Simulation summary

* BiScO3 (C2/c), (111) surface: r²SCAN+rVV10 ionization energy 5.51 eV
* GaPSe₂S₂(101̄) surface (C2): r²SCAN ionization energy 6.33 eV
* Sr₆CdHf(BO₃)₆(112̄0) surface (R3̄): r²SCAN ionization energy 4.01 eV
* KSbS₂(001) surface (C2/c): r²SCAN+rVV10 ionization energy 4.86 eV
* scheelite-type ScVO4 (I41/a), (001) surface: r²SCAN ionization energy 8.12 eV
* M-GdTaO₄(010) surface: r²SCAN ionization energy 7.66 eV
* Na₂SrO₂(0001) surface (P3̄m1): r²SCAN ionization energy 2.74 eV
* Ra₂Mg(BO₃)₂(0001) surface (R3̄m): r²SCAN ionization energy 3.29 eV
* Cu₂HgSiSe₂S₂(100) surface (C2): r²SCAN ionization energy 5.01 eV
* Ag₂SnTe₂Se(100) surface (Cmc2₁): r²SCAN+rVV10 ionization energy 5.07 eV
* Ca₅VO₆(131) surface (C2/m): r²SCAN ionization energy 1.65 eV
* double perovskite Ba₂NiMoO₆(110) surface: r²SCAN+U ionization energy 5.70 eV
* ordered Mg₀.₂₅Hg₀.₇₅Te(100) surface (P4̄3m): r²SCAN+rVV10 ionization energy 5.53 eV
* Tl₂HfSeS₂(001) surface (P2₁/m): r²SCAN+rVV10 ionization energy 4.34 eV
* Ba₃ThS₇(100) surface (Imm2): r²SCAN+rVV10 ionization energy 4.62 eV
* AgMoO₂(AsO₄) (P2₁2₁2₁), (010) face: r²SCAN ionization energy 7.22 eV
* As2TeSe2 (C2/m), (100) surface: r²SCAN ionization energy 5.09 eV
* AsPO5 (P212121), (010) surface: r²SCAN ionization energy 9.47 eV
* LiInTe2 (I-42d), (110) surface: r²SCAN+rVV10 ionization energy 5.85 eV
* RbAg₂AsS₄(100) surface (I4̄2m): r²SCAN+rVV10 ionization energy 5.04 eV
* Cs₂PtTe₂(011) surface (Immm): r²SCAN+rVV10 ionization energy 2.96 eV
* SrZrSe3 (Pnma), (101) surface: r²SCAN ionization energy 5.58 eV
* Cu2CdSnTe4 (I-42m), (001) surface: r²SCAN+rVV10 ionization energy 4.84 eV
* KPb₄S₅(312̄) surface (C2/m): r²SCAN+rVV10 ionization energy 4.64 eV